Simulation summary

Within r²SCAN, from the optical spectrum, La2SI2 (R-3m, rhombohedral) is found to have a plasma energy of the free electrons of 1.59 eV.
Within r²SCAN+D4, ordered Bi2Te1.5Se1.5 (R3m, rhombohedral) is found to have a net magnetic moment of 0.00 μB per atom.
ZnCdMg30O32 (P4/mmm, tetragonal) was studied in Boltzmann equation in r²SCAN, where its ratio of the best direction's lattice thermal conductivity to the worst's at 300 K by the Boltzmann equation in r2SCAN equals 1.05, its lattice thermal conductivity in its worst direction at 300 K by the Boltzmann equation in r2SCAN equals 20.53 W/(m K), its mean width of the phonons, as a share of their frequency, at 300 K by the Boltzmann equation in r2SCAN equals 0.94 %, its mean lattice thermal conductivity at 300 K by the Boltzmann equation in r2SCAN equals 21.26 W/(m K) and its mean lattice thermal conductivity in r2SCAN at 300 K in grains of 20 nm equals 6.62 W/(m K).
Hg2TlCsS4 (I222, orthorhombic) was studied in r²SCAN, harmonic, where its lowest optical phonon at Γ (negative if imaginary) by r2SCAN equals 29 cm⁻¹, its highest phonon at Γ without the LO shift by r2SCAN equals 353 cm⁻¹, its lowest phonon among the waves that double the cell (negative if imaginary) by r2SCAN equals 24 cm⁻¹, its most imaginary phonon (negative, or 0 if there is none) by r2SCAN equals 0 cm⁻¹, its top of the phonon spectrum by r2SCAN equals 366 cm⁻¹ and its mean phonon frequency by r2SCAN equals 144 cm⁻¹.
AlFe3Mn4 (R-3m, rhombohedral) was studied in r²SCAN, where its density equals 6.76 g/cm³, its energy above competing phases equals 147 meV/atom, its cohesive energy equals 3.76 eV/atom and its states at Fermi level equals 0.73 per eV per atom.
RhNi3Zr4 (Pmm2, orthorhombic) was studied in r²SCAN, where its net magnetic moment equals 0.00 μB per atom.
Within r²SCAN+rVV10, RbCd4As3 (R-3m) is found to have a formation energy of -0.33 eV per atom.
Mn3CrP4O16 (P1, triclinic) was studied in r²SCAN+U, where its formation energy equals -2.35 eV per atom.